Within hybrid DFT (HSE06), the As-Zn pair (As(Si)–Zn(Si)) in elemental silicon (lowest-energy configuration for each charge state) is found to have a lowest principal value of the force dipole tensor at defect charge q = 0 (positive when it dilates the crystal) of -1.8 eV, a second-largest principal component of the elastic dipole tensor for charge state 0 (positive if the defect expands the lattice) of 5.4 eV and a largest eigenvalue of the defect force-dipole tensor at charge 0 (positive when the defect expands the lattice) of 5.4 eV.